Calculated properties

PBE predicts that AgPt (P4/mmm) has a bulk modulus B0 of 157 GPa.

PBEsol gives Cd2Mg2S3Te (Pm) a bulk modulus B0 of 52 GPa.